Relaxed structures from a DFT study of the reaction SiH2CH3* → SiH(CH3)* + H* (decomposition of an adsorbed fragment; the group's H moves to a surface Ge atom that is bonded to its site, and its Si atom bonds to a surface Ge atom that is bonded to its site) at neighbouring atoms of two dimers in one row (Ge-SiH2CH3 and Ge-H) on otherwise clean Ge(001)-2×1

They can include metastable forms and reference structures, such as a clean host or a free molecule. Learned potentials proposed many of the starting structures, and made any amorphous part.

A slab (CGe112H38Si), relaxed in r2SCAN+rVV10 with the first 64 atoms held:
152
Lattice="16.001 0 0 0 16.001 0 0 0 27.5" pbc="T T F"
H 2 0.829 6
H 6 0.829 6
H 10.001 0.829 6
H 14.001 0.829 6
H 2 3.171 6
H 6 3.171 6
H 10.001 3.171 6
H 14.001 3.171 6
H 2 4.829 6
H 6 4.829 6
H 10.001 4.829 6
H 14.001 4.829 6
H 2 7.171 6
H 6 7.171 6
H 10.001 7.171 6
H 14.001 7.171 6
H 2 8.83 6
H 6 8.83 6
H 10.001 8.83 6
H 14.001 8.83 6
H 2 11.172 6
H 6 11.172 6
H 10.001 11.172 6
H 14.001 11.172 6
H 2 12.83 6
H 6 12.83 6
H 10.001 12.83 6
H 14.001 12.83 6
H 2 15.172 6
H 6 15.172 6
H 10.001 15.172 6
H 14.001 15.172 6
Ge 2 2 7
Ge 6 2 7
Ge 10.001 2 7
Ge 14.001 2 7
Ge 2 6 7
Ge 6 6 7
Ge 10.001 6 7
Ge 14.001 6 7
Ge 2 10.001 7
Ge 6 10.001 7
Ge 10.001 10.001 7
Ge 14.001 10.001 7
Ge 2 14.001 7
Ge 6 14.001 7
Ge 10.001 14.001 7
Ge 14.001 14.001 7
Ge 0 2 8.414
Ge 4 2 8.414
Ge 8.001 2 8.414
Ge 12.001 2 8.414
Ge 0 6 8.414
Ge 4 6 8.414
Ge 8.001 6 8.414
Ge 12.001 6 8.414
Ge 0 10.001 8.414
Ge 4 10.001 8.414
Ge 8.001 10.001 8.414
Ge 12.001 10.001 8.414
Ge 0 14.001 8.414
Ge 4 14.001 8.414
Ge 8.001 14.001 8.414
Ge 12.001 14.001 8.414
Ge 4.029 0.004 9.838
Ge 7.948 0.004 9.837
Ge 11.991 0.008 9.84
Ge 15.939 0.001 9.821
Ge 4.056 3.991 9.813
Ge 7.983 3.994 9.815
Ge 12.07 3.985 9.805
Ge 15.991 3.998 9.821
Ge 4.016 8.008 9.815
Ge 7.959 8.005 9.82
Ge 12.041 8.016 9.802
Ge 15.954 8.004 9.816
Ge 4.065 11.998 9.834
Ge 7.977 12 9.83
Ge 12.023 11.993 9.844
Ge 15.975 12 9.831
Ge 2.032 3.997 11.142
Ge 10.041 3.956 11.106
Ge 1.977 8.003 11.142
Ge 10.015 8.045 11.113
Ge 2.026 12.001 11.147
Ge 1.969 15.998 11.142
Ge 9.96 0.023 11.206
Ge 9.989 11.981 11.195
Ge 13.964 0.001 11.319
Ge 6.015 3.974 11.308
Ge 14.029 3.997 11.314
Ge 5.975 8.022 11.302
Ge 13.99 8.009 11.31
Ge 14.003 11.993 11.332
Ge 5.99 0.011 11.362
Ge 6.033 11.999 11.355
Ge 10.102 5.994 12.354
Ge 1.989 1.997 12.531
Ge 2.014 6 12.527
Ge 1.991 10 12.536
Ge 1.993 14.002 12.538
Ge 9.911 2.043 12.61
Ge 9.944 9.976 12.59
Ge 9.937 13.998 12.553
Ge 5.981 6.002 12.696
Ge 6.019 2.017 12.845
Ge 14.003 2.001 12.782
Ge 14.038 6.002 12.752
Ge 6.006 9.982 12.822
Ge 13.99 9.993 12.797
Ge 6.009 14.005 12.819
Ge 14.002 14.003 12.78
Ge 8.174 6.002 13.761
Ge 11.921 5.995 13.998
Ge 0.079 1.861 14.133
Ge 3.899 2.126 14.124
Ge 11.906 2.063 14.117
Ge 3.934 5.867 14.111
Ge 0.1 6.126 14.115
Ge 0.079 9.858 14.134
Ge 11.875 9.988 14.101
Ge 3.905 10.128 14.13
Ge 3.908 13.871 14.132
Ge 11.9 13.95 14.097
Ge 0.079 14.124 14.132
Ge 8.075 9.917 14.223
Ge 8.095 14.099 14.163
Ge 8.074 1.993 14.286
Ge 0.982 3.994 14.907
Ge 3.022 7.992 14.91
Ge 0.975 11.991 14.917
Ge 3.004 15.998 14.921
Ge 10.916 0.009 14.963
Ge 11.188 4.078 15.325
Ge 11.242 7.943 15.293
Ge 8.67 4.225 15.372
Ge 8.751 7.758 15.371
Ge 8.687 12.019 15.366
Ge 11.206 11.977 15.39
Ge 3.369 3.999 15.728
Ge 0.629 7.985 15.742
Ge 3.365 11.999 15.742
Ge 0.611 15.994 15.748
Ge 8.554 -0.001 15.778
H 5.708 6.162 16.521
H 11.811 7.89 16.723
H 8.204 12.035 16.829
Si 8.139 6.011 16.996
C 6.319 6.091 17.423
H 6.006 5.201 17.974
H 6.121 6.97 18.041
H 8.949 5.994 18.251
